compound & functional & remark & result \\
\hline
TiRe contact to c-BN(110) & r²SCAN with HSE06 band edges & this method failed its lab check & n-type Schottky barrier 3.51 eV; p-type Schottky barrier 2.27 eV \\
HfIr on amorphous Al2O3 & DFT (r2SCAN) & a learned potential made the glass & metal work function after separation from the dielectric 3.492 eV; work of separation with slabs frozen at the interface geometry 3.319 J m⁻² \\